Computed values

formula	symmetry	system	theory	remark	result
gaseous SnCl3(OEt)	-	name: trichloro(ethoxo)tin	binary-encounter-Bethe (BEB) theory on Hartree-Fock orbitals with an ωB97M-V threshold	not checked against measurements	100 eV total electron ionisation (EI) cross-section 18.1 Å²; 200 eV total electron ionisation (EI) cross-section 14.3 Å²; 500 eV total electron ionisation (EI) cross-section 8.32 Å²; 1000 eV total electron ionisation (EI) cross-section 5.03 Å²
gaseous TeBr2	-	name: tellurium dibromide	B2GP-PLYP-D3(BJ)//ωB97X-D3(BJ)	not checked against measurements	ionization energy without geometry relaxation 8.51 eV; adiabatic IE 8.50 eV; VEA 1.08 eV; adiabatic electron affinity 2.72 eV; E(neutral) − E(anion) at the anion's equilibrium geometry 3.57 eV
bare W(110) surface	-	reaction Hf(NMe2)4 → Hf(NMe2)3* + NMe2* (Hf(NMe2)4 = tetrakis(dimethylamido)hafnium) at a full inhibitor layer of methanesulfonic acid (bound by MeSO3H → CH3SO3* + ½ H2; 6.1 per nm²), less one molecule per cell,, surface cell area 1.48 nm²	rev-vdW-DF2//r2SCAN+rVV10	not checked against measurements; a lower path may exist; from a constrained structure, not a true saddle; its electronic state is in doubt; the inhibitors move aside, over an unknown barrier	barrier height measured from the adsorbed state 3.56 eV
P21/c monoclinic phase of Hf₀.₅Zr₀.₅O₂ with Sc dopants on 12.5% of cation sites and Ta co-dopants on 12.5%	-	zero stress, one Hf₁₂Zr₁₂Sc₄Ta₄O₆₄ special quasirandom structure (SQS)	DFT (PBEsol)	not checked against measurements	average ion-clamped dielectric constant ε∞ 5.23
gas-phase dissociative ionization e⁻ + GeCl4(NHMe2) → GeCl3(NHMe2) + Cl⁺ + 2 e⁻	-	-	B2GP-PLYP-D3(BJ)//ωB97X-D3(BJ)	not checked against measurements	Eth (thermochemical, 0 K) 16.14 eV
(2,4-dimethylpentadienyl)(ethylcyclopentadienyl)ruthenium adsorbed on β-Si3N4(0001) with 6.0 F and 6.0 NH per nm²	-	molecularly adsorbed at 0.67 per nm²	HSE06-D3//r2SCAN+rVV10	not checked against measurements	adsorption energy E_ads (negative = exothermic) -0.72 eV
amorphous InGaZnO_x (In/Ga/Zn molar ratio 1/3/2)	-	O atom (bonded to 1 In, 2 Ga and 1 Zn; 3.38 Å from the defect) at interstitial H (charge -1; as a hydroxyl; nearest metals Ga at 2.4 Å, Zn at 2.7 Å, Ga at 2.9 Å, In at 3.1 Å and In at 3.2 Å)	LAK on r2SCAN geometries	such values missed their lab check; a learned potential made the glass; metals trap two of the electrons, and in HSE06 such forms are almost never as stable as charge +1; includes a lasting rearrangement of the glass	C_Q(¹⁷O) 3.05 MHz
tantalum (Ta)	Im-3m	free-standing (110) slab, 0.7 nm thick,, 3-atomic-layer slab, ordered Cl adsorption on the top side at a coverage of 6.5 × 10¹⁴ atoms/cm², conduction along [001] at 300 K	RPBE on rescaled r2SCAN geometries	not checked against measurements	G_ball/W 11.9 G₀/nm; specific ballistic conductance Gb/A 1.30 ×10¹⁵ S/m²; (G_bal/A)/(G_bal/A)_bulk 0.748; conductivity relative to bulk at the same constant relaxation time 0.630; ballistic conductance normalised by that of the bare film for the same transport direction 0.720
interstitial O in amorphous InGaZnO4	-	at a site where it rests at charge 0 as a peroxide ion, with O bonded to Ga at 1.95 Å, Ga at 2.16 Å, and O bonded to Zn at 1.99 Å, Ga at 2.03 Å	HSE06 hybrid DFT	a learned potential made the glass; not checked against measurements, and a related check on crystals missed; the RPA puts such levels lower in energy; one site in one model; includes a lasting rearrangement of the glass	Ec − ε(2-/0) 0.53 eV
substrate-free Hf₀.₅Zr₀.₅O₂ film 8 cation layers thick, cut parallel to the (-101) plane of the monoclinic P21/c crystal	-	layered Hf/Zr ordering, 3 adsorbed H₂O per face, 35 Å² surface cell	LDA on r2SCAN+rVV10 geometries	the same calculation in r2SCAN+rVV10 missed its lab check	surface formation energy (mean of both faces, relative to the crystal and free H2O at 0 K) -0.68 J/m^2; [E(slab + n H₂O) − E(bare slab) − n E(H₂O)]/n -1.648 eV
AlN (wurtzite), In content 16.7% of all cation sites, In in alternate (0001) layers only	-	supercell of Al₄₀In₈N₄₈, σij = 0 for all components	r2SCAN+rVV10	this method missed its lab check	high-frequency dielectric constant perpendicular to the c axis 4.58; ε∞ parallel to c 4.80
interstitial H near the monoclinic ZrO₂(001)/amorphous SiO₂ interface	-	within amorphous SiO₂, 6.3 Å off interface 1, attached to 1 O in charge state q = +1, to 1 Si in charge state q = -1	TASK	one site in one model; a metastable level in HSE06; the same calculation in HSE06 missed its lab check	trap energy above the monoclinic ZrO₂ valence band, +1/0 transition 4.00 eV
vacancy-compensated Ca-doped Pca2₁ Hf₀.₅Zr₀.₅O₂, Ca on 3.12% of cation sites and vacancies on 1.56% of O sites	-	Zr₁₆Hf₁₅CaO₆₃ SQS (one configuration), (111) film, in-plane strain -1% biaxial, single domain, long axis labelled 1, polarization axis labelled 3 with its sense taken from the fluorite parent	r2SCAN+rVV10	-	e33^clamped-ion 0.60 C m⁻²; piezoelectric tensor component e33, internal-displacement contribution -2.18 C m⁻²; clamped-ion elastic stiffness constant c33 440 GPa
ZnO (P63mc) with Mo on 6.25% of the Zn sites (2.6×10²¹ cm⁻³)	-	periodic array of neutral dopants, at the undoped r2SCAN lattice, no spin-orbit coupling	r2SCAN meta-GGA	the same calculation in HSE06 missed its lab check	theoretical electron-induced band gap change in the pristine host (jellium model, equal carrier density) -0.057 eV; optical band gap widening (undoped host, same electron concentration, jellium background) 1.958 eV; m*e,opt of the undoped host at matched carrier density with jellium compensation 0.583 m_e; unscreened ωp of the jellium-compensated pristine host at equal electron concentration 2.50 eV
Ti(N(CH3)2)3Cp(NH) adsorbed on N/Ti-terminated TiN(100)	-	-	optB88-vdW//rev-vdW-DF2	the same calculation in rev-vdW-DF2 missed its lab check	ΔEf [Ti(s), CH₄(g), NH₃(g), H₂(g) reference] 7.31 eV
C1 Lu3 Sn1	Pm-3m	structure optimized with r2SCAN	r2SCAN meta-GGA	-	areal ballistic conductance for transport normal to the (001) plane 0.389 ×10¹⁵ S/m²; areal ballistic conductance for transport normal to the (110) plane 0.350 ×10¹⁵ S/m²; areal ballistic conductance for transport normal to the (111) plane 0.347 ×10¹⁵ S/m²
zirconium monosilicide (ZrSi)	Cmcm	off-center Cl_Si	LAK + defect scattering theory	not checked against measurements	Δρ0,avg/c in the dilute limit 32.3 μΩ cm per at.%
H interstitial in an amorphous In-Zn mixed oxide (In:Zn = 1:1 by moles of metal)	-	-	r2SCAN meta-GGA	a learned potential made the glass; not checked against measurements; the RPA puts such levels lower in energy	σ[ε(+1/-1)] across samples (lowest-energy site for each q, only the hydride for q = -1) 0.13 eV
tungsten in place of an tantalum atom in amorphous Ru₃₇Ta₃₇N₂₆	-	average over sites	RPBE on r2SCAN geometries	not checked against measurements; a learned potential made the glass; some hops differ from the host atom's; only 2 sites gave a value; sites were chosen for an easy hop of the host's atom	solute–vacancy binding energy for an adjacent Ta vacancy (positive = attraction) 0.08 eV; vacancy-mechanism activation energy referenced to Ta self-diffusion, ΔEm − Eb with Eb positive for attraction 0.09 eV
product complex of the gas-phase protolysis Ir(MeCp)(chd) + N2H4 → Ir(NH2NH)(chd) + MeCpH	-	singlet; MeCpH: 1-methylcyclopentadiene, chd: 1,3-cyclohexadiene	ωB97M-V//ωB97X-D3(BJ)	not checked against measurements	enthalpy relative to the separated reactants at 298 K 87.8 kJ/mol
the gas-phase reaction W(OiPr)6 + H2O → W(OH)(OiPr)5 + iPrOH	-	-	ωB97M(2)//PBE0-D3(BJ)	not checked against measurements	reaction enthalpy at 298 K 27.1 kJ/mol
amorphous In-Ga-Zn oxide (In:Ga:Zn = 2:1:2)	-	O atom (bonded to 1 Ga and 2 Zn; to 1 Ga and 3 Zn without the defect; 2.88 Å from the defect) at an O vacancy (charge +2; the missing O was bonded to 1 In and 2 Ga; nearest metals Ga at 2.6 Å, In at 2.7 Å, Ga at 2.8 Å, Zn at 3.3 Å and Ga at 3.3 Å)	HSE06 on r2SCAN geometries	such values missed their lab check; a learned potential made the glass	C_Q(¹⁷O) -2.93 MHz
wurtzite GaN	P63mc	Mo on Ga's site	r2SCAN with HSE06 band edges	a further charge may be stable	highest stable charge state 3 e; lower limit of the stable charge states 0.00 e
Nb1 Pt1 Si1	Pnma	crystal structure from r2SCAN, cell edges b, a, c in order of increasing length	PBEsol + Boltzmann transport with a constant mean free path	the same calculation in r2SCAN missed its lab check	nH(295 K) from the magnitude of the mean Hall coefficient 1.81 ×10²² cm⁻³; Hall mobility per nm of mean free path at 295 K 1.74 cm²/Vs